First-principles data

formula & symmetry & case & functional & remark & result \\
\hline
Ru at the Ir(111)/TaN(0001) coincidence interface with N-terminated WC-type TaN & - & area per solute 1.02 nm², supercell with 16:13 surface cells, rotation angle 13.9°, in-plane strains in TaN of 2.7% and 2.7% & r²SCAN & this method missed its lab check; an idealized interface, with no sites tried inside the TaN; the fracture surfaces are metastable & Rice-Wang ΔW_sep per solute, solute retained on the cleaved TaN surface (< 0 embrittling) 1.22 eV; change in work of separation per unit area, solute on the TaN fracture surface 0.19 J m⁻² \\
amorphous In-Zn oxide (In:Zn = 5:1) & - & 10 non-hydroxyl O atoms (those within 4 Å of the defect) at interstitial H (charge -1; as a hydroxyl; nearest metals Zn at 2.5 Å, In at 2.6 Å, In at 2.9 Å, In at 2.9 Å and In at 3.0 Å) & r²SCAN & not checked against measurements; a learned potential made the glass; it may ionize in a larger cell; metals trap two of the electrons, and in HSE06 such forms are almost never as stable as charge +1; without the cell's charged background, about 0.2 eV higher per unit of positive charge & average defect-induced change in the initial-state O 1s binding energy of the same atoms -0.03 eV \\
amorphous InGaZnO4 with a surface OH density of 6.9 nm⁻² & - & band of the rock of CH2 bonded to C and N (mixed with the rock of CH3 bonded to C; the lower in wavenumber of 2 such; 2 modes per cell) at the reacting site before the step O-SiH2(NEt2)* + H2O → O-SiH2(OH)* + HNEt2 (earlier: SiH2(NEt2)2 binds at O-H and loses NEt2 as HNEt2), in-plane cell area of 1.2 nm² & rev-vdW-DF2 & such values missed their lab check in r2SCAN+rVV10; one small patch, and a learned potential made the glass & intensity-weighted mean harmonic frequency 776 cm-1 \\
WN & Pm-3m & Br migration by the interstitial mechanism, at rest Br takes a site of N and pushes that atom out, under 1 bar each of HBr and H2, as if the solution stayed dilute and no compound formed & RPBE + harmonic transition-state theory on rescaled r²SCAN geometries and vibrations & not checked against measurements; the lowest interstitial has a host atom off its site, which may take a high barrier to reach; in the undisturbed crystal it would dissolve less, bind to vacancies much more strongly and perhaps move faster; the small cell strains the interstitial, raising its energy; one saddle of the network is mostly a move of host atoms, with an assumed prefactor; a lower path may have been missed & log10 permeability in atoms/(m·s) at 100 °C -128.4; log10 permeability in atoms/(m·s) at 400 °C -64.0; log10 permeability in atoms/(m·s) at 800 °C -34.0 \\
reaction Ir(cod)(Cp)* → Ir(Cp)* + cod* on Ir(211) precovered with 5.5 H per nm² & - & 1.82 nm² cell, cod: 1,5-cyclooctadiene & optB88-vdW//rev-vdW-DF2 & the same calculation in rev-vdW-DF2 missed its lab check on clean surfaces' barriers; an adsorbate's ring lies on the surface, and has nearly left its metal; the barrier may be far too high, as the path may not begin at the reactant's lowest pose; DFT didn't follow the whole path & activation energy from the adsorbed reactant 1.36 eV \\
cleavage of the SiHF-Si backbond by NH2O⁻ in water on an edge of the H-capped Si10 cage model of Si(100) & - & 3 additional explicit waters, etchant concentration 1 mol/L, associative mechanism, alternative to the lowest-energy path located & ωB97M-V/SMD//B3LYP-D4 & this method missed its lab check; rough, as a constrained structure stands in for a saddle & activation free energy at 25 °C (largest rise from the reactants or any earlier minimum) 69.4 kJ mol⁻¹ \\
ferroelectric orthorhombic HfO2 & - & N substituting for O neighboring Ta substituting for Hf (NO–TaHf), charge +2, at a 3-fold site of O, C1 symmetry, local vibrational mode: the only one & r²SCAN & its lab check passed, but had no case like this; may lie within the host's longitudinal optical band & harmonic vibrational wavenumber 814 cm-1; harmonic vibrational frequency with the defect's ¹⁴N replaced by ¹⁵N 803 cm-1; ω_harm (¹⁶O→¹⁸O, one O at 1.55 Å from defect N) 800 cm-1 \\
a-In–Ga–Zn–O with cation ratio In:Ga:Zn = 4:1:1 & - & O atom (neighbours Zn at 1.91 Å (which has 4 O), In at 2.06 Å (5 O), In at 2.19 Å (4 O); 3.68 Å from the defect) at an O vacancy holding one H (charge -1; as H on metal; the missing O was bonded to 3 In and 1 Zn; nearest metals In at 1.9 Å, Zn at 2.2 Å, In at 2.3 Å, In at 2.5 Å and Ga at 3.2 Å) & r²SCAN & such values missed their lab check; a learned potential made the glass; it may ionize in a larger cell; metals trap two of the electrons, and in HSE06 such forms are almost never as stable as charge +1 & NQCC C_Q for ¹⁷O 4.45 MHz; EFG asymmetry parameter η 0.48 \\
polar Pca2₁ phase of Hf0.75Zr0.25O2 with 6.25 cat.% Ge & - & σ = 0, Hf23Zr7Ge2O64 SQS (one configuration), monodomain, direction 1 = longest axis, direction 3 = +P defined from the fluorite structure & PBEsol & not checked against measurements & e33 -1.66 C/m²; e31 -2.48 C/m²; e32 -1.76 C/m²; e15 -0.48 C/m²; e24 0.80 C/m² \\
reaction NiCp2* → Ni(Cp)* + (Cp)* on Ni/Si-terminated NiSi(111) precovered with 5.2 Cl per nm² & - & in-plane cell area 1.54 nm² & harmonic transition-state theory on r²SCAN+rVV10//rev-vdW-DF2 & the same calculation in rev-vdW-DF2 missed its lab check on clean surfaces' barriers; the layer rearranges into a higher form than its reference, and a lower one may exist; the search may have missed a lower arrangement of the layer; any barrier to entering the layer is left out; DFT didn't follow the whole path; may be too fast, as any rise to the separated fragments isn't counted & log10 γ (reaction probability per gas-phase collision with the surface, no blocking by the layer, 300 °C) -11.9 \\
C & Fd-3m, cubic & Mg substitutional neighboring an O substitutional (MgC–OC), charge +1, spin 3/2, about Cs symmetry, nucleus: C with 4 C at 1.53 to 1.55 Å, 2.33 Å from the atom with the most spin, mean of 2 alike & DD-PBE0 on HSE06 geometries & the ground state is unsure & isotropic ¹³C hyperfine coupling constant 13.5 MHz; anisotropic ¹³C HFC A_aniso (A∥ = A_iso + 2A_aniso) 1.85 MHz; site spin magnetisation (Voronoi-cell integration) 0.043 electrons \\
rutile GeO2 (P42/mnm) with a 2.08% W fraction on the Ge sublattice (7.5×10²⁰ cm⁻³) & - & neutral-dopant supercell, cell held at the pristine r2SCAN lattice, point symmetry mmm at the site, spin-orbit coupling omitted & TASK on r²SCAN geometries & not checked against measurements; another form is close in energy, and other methods may prefer it & calculated centroid of the second-lowest majority-spin W-d-derived gap state relative to E_VBM 3.07 eV; calculated bottom of the second-lowest majority-spin W d level in the gap (above the valence band edge) 3.06 eV; calculated top of the second-lowest majority-spin W d level in the gap (above the valence band edge) 3.07 eV; occupancy of the next-to-lowest majority-spin W d level within the gap 100 %; share on W of the second-lowest majority-spin W d level in the gap 70 % \\